DFT results

Within PET-OMat-S (machine-learned potential), monoclinic Ca₂PtRhSi₂ [P2₁/m, #11] (2/2 SL) is found to have an energy of formation of -0.81 eV per atom.

orthorhombic TaMn₂B [Cmcm, #63] was studied in DFT-LDA, where its density of states within about 0.4 eV of the Fermi level equals 0.817 states/eV per atom.

monoclinic LaAlSe₂ [Pm, #6] was studied in PET-OMAD-S (machine-learned potential), where its bulk modulus equals 55 GPa.

Within r2SCAN+rVV10, monoclinic Pb₂Sn₂TeSSe₂ [Cm, #8] (1/1 SL) is found to have a volume of 28.7 Å³ per atom.

Within MACE-MPA-0 (machine-learned potential), rhombohedral Ba₃Sr₃Sn₂O₂ [R3̄m, #166] (1/1 SL) is found to have a bulk modulus of 45 GPa.

NiZnGa [P42/mmc] was studied in PET-OMat-S (machine-learned potential), where its energy of formation equals -0.27 eV per atom.

Within CAM-B3LYP, monoclinic Al₂SeSBr₂ [Pm, #6] is found to have a calculated band gap of 6.58 eV.

RhIn2 [P4/mmm] was studied in r2SCAN meta-GGA, where its lattice constant a equals 4.599 Å, its lattice constant c equals 3.007 Å, its density equals 8.684 g/cm³, its mean distance to the nearest neighbour equals 2.747 Å and its mean distance from Rh to its 10 nearest neighbours equals 2.799 Å.

Within HSE06 hybrid DFT, Bi2VSbO8 [I-4] (1 + 1 superlattice) is found to have an energy of formation of -1.62 eV per atom.

Within r2SCAN meta-GGA, orthorhombic MgSnO₃ [Cmcm, #63] is found to have an energy of formation of -2.20 eV per atom.

Within optPBE-vdW, orthorhombic VMoGe₄ [Cmmm, #65] (1/1 SL) is found to have a density of states within about 0.4 eV of the Fermi level of 0.422 states/eV per atom.

ScCoB2 [Amm2] was studied in WC, where its density of states within about 0.4 eV of the Fermi level equals 0.675 states/eV per atom.